BaPdSb2 (space group Cmcm) / r²SCAN+SOC (remark: doubtful: it includes the strain energy of another functional's geometry) / formation energy: -0.91 eV/atom